Calculated properties

- AgInO(AsO4) [P21/c]: r²SCAN+rVV10 E_form -1.18 eV per atom
- spinel Cu2GeO4 [I41/amd]: r²SCAN+U E_form -1.23 eV per atom
- monoclinic BaMnSbSe4 [P2_1/c]: DFT-r2SCAN E_form -1.09 eV per atom
- GaGeNbO6 [P321], no spin: r²SCAN+U E_form -2.40 eV per atom
- tetragonal BaIr2O6 [P4/m]: DFT-r2SCAN E_form -1.30 eV per atom
- Cu4MgO5 [C2/c]: DFT-r2SCAN E_form -1.12 eV per atom
- monoclinic Os4Sb [P2_1/m], spin polarisation off: DFT-r2SCAN E_form 0.15 eV per atom
- triclinic B28C3 [P1]: DFT-r2SCAN E_form 0.00 eV per atom